Computed values

Task: estimate the HSE06 result for triclinic Na₄SeO₅ (space group #2).
Answer: calculated E_gap 3.4 eV

Task: estimate the r²SCAN+U result for rhombohedral ZnMoO₂ (space group #166).
Answer: crystallographic density Dx 5.97 g cm⁻³, signed distance to the hull of all other phases (positive above) 293 meV atom⁻¹ and D(EF) 0.15 per eV per atom

Q: What does r2SCAN give for the (211) face of tetragonal Ce₃In₄Ge (space group #140) (remark: on (211), with the saddle 0.20 eV below the gas)?
A: The r2SCAN NH₃(g) dissociative chemisorption barrier is 0.00 eV.

Task: estimate the HSE06 result for monoclinic Tl₂Ti₂O₅ (space group #12).
Answer: calculated E_gap 3.3 eV

Task: estimate the r²SCAN+rVV10 result for triclinic Tl₄ZrS₄ (space group #2).
Answer: crystallographic density Dx 7.27 g cm⁻³, signed distance to the hull of all other phases (positive above) -23 meV atom⁻¹ and E_coh per atom 4.03 eV/atom

Task: estimate the HSE06 result for Fe8PdGa7Te8O48 (space group C2).
Answer: crystallographic density Dx 6.17 g cm⁻³ and signed distance to the hull of all other phases (positive above) 79 meV atom⁻¹

Task: estimate the HSE06 result for CaLaAlO4 (space group C2/m).
Answer: magnetic moment per atom 0.0 μB/atom

Task: estimate the r2SCAN result for the (101̄) face of triclinic LuTi₈Nb₈Sb₇O₄₈ (space group #1).
Answer: γ_surf 0.9 J/m^2

Task: estimate the r2SCAN result for YZrRu2 (space group P4/mmm).
Answer: shear modulus G 70 GPa and Young's modulus 182 GPa

Task: estimate the r2SCAN result for HfMoZn4 (space group F-43m).
Answer: formation energy per atom -0.2 eV/atom

Task: estimate the r²SCAN+rVV10 result for HfGeTe4 (space group Cmc21).
Answer: formation energy E_f of the most favorable swap defect between two different elements 0.76 eV

Q: What does r2SCAN give for hexagonal Y₂In (space group #194)?
A: The crystallographic density Dx is 5.70 g cm⁻³, the signed distance to the hull of all other phases (positive above) is -2 meV atom⁻¹, the E_coh per atom is 4.04 eV/atom and the D(EF) is 0.82 per eV per atom.

Q: What does r²SCAN+rVV10 give for rhombohedral PbGe₃Se₄ (space group #160)?
A: The formation energy per atom is -0.3 eV/atom.

Q: What does r2SCAN give for cubic Gd₃Ni₆Ga₂ (space group #229) (remark: the magnetic order is undecided)?
A: The magnetic moment per atom is 2.0 μB/atom.

Q: What does r2SCAN give for monoclinic Ni₁₅Ti₄O₂₄ (space group #8)?
A: The magnetic moment per atom is 0.0 μB/atom.

Task: estimate the r2SCAN result for trigonal Sr₆Ru₃O₁₄ (space group #143).
Answer: bulk elastic modulus 55 GPa

Task: estimate the r²SCAN+rVV10 result for Nd2SiS (space group Cmcm).
Answer: formation energy per atom -1.6 eV/atom

Task: estimate the the study of a defect in HSE06 (with r²SCAN+rVV10's lattice and size correction) result for an interstitial S atom in tetragonal AgMg₂GaTe₄ (space group #121).
Answer: donor level below the CBM (HSE06) 1.98 eV, defect acceptor charge transition level (CTL) relative to EV from the HSE06 hybrid functional 1.87 eV and HSE06 depth of the defect's deepest level from the nearer band edge 0.34 eV

Task: estimate the BEEF-vdW, on RPBE's structures result for the (101̄0) face of hexagonal Nb₃Se₄ (space group #176).
Answer: O adsorption energy (BEEF-vdW) -2.27 eV

Task: estimate the r2SCAN result for orthorhombic ZrFe₅Si₃ (space group #62).
Answer: shear modulus G 80 GPa and Young's modulus 204 GPa

Q: What does the study of adsorption in HSE06 (starting from r²SCAN's structures) give for the (110) surface of YVO4 (space group I41/amd)?
A: The HSE06 adsorption energy of OH is 2.10 eV.

Task: estimate the r²SCAN+rVV10 result for monoclinic VCl₃·6H₂O (space group #14).
Answer: shear modulus G 9 GPa and Young's modulus 23 GPa

Q: What does HSE06 give for tetragonal MgHgZn₂Se₄ (space group #82)?
A: The calculated direct band gap is 1.87 eV.

Task: estimate the r2SCAN result for orthorhombic YPS (space group #62).
Answer: magnetic moment per atom 0.0 μB/atom

Q: What does r²SCAN+rVV10 give for the (101) face of orthorhombic Ba₂SnSb₃ (space group #62)?
A: The work function Φ is 3.6 eV.

Q: What does r2SCAN give for the (102) face of orthorhombic HfPtZn (space group #62)?
A: The work function Φ is 3.8 eV.

Task: estimate the r2SCAN result for the (21̄1̄2) face of trigonal Ti₁₀GeSb₆ (space group #162).
Answer: γ_surf 1.2 J/m^2

Task: estimate the r2SCAN result for the (312) surface of NiIr4 (space group I4/m).
Answer: γ_surf 2.9 J/m^2

Q: What does r²SCAN+rVV10 give for the (100) face of orthorhombic Li₂GeTe₃ (space group #36)?
A: The ionization potential is 5.4 eV.

Q: What does r2SCAN give for an interstitial He atom in monoclinic Sc₂Fe₂C₃ (space group #12)?
A: The change in total magnetic moment of the cell on adding one He atom is 0.00 Bohr magnetons.

Task: estimate the r2SCAN result for hexagonal Ti₃Ga₃C₅ (space group #194).
Answer: shear modulus G 141 GPa and Young's modulus 342 GPa

Task: estimate the r2SCAN result for the (001) surface of TbMn2Ge2 (space group I4/mmm).
Answer: γ_surf 1.2 J/m^2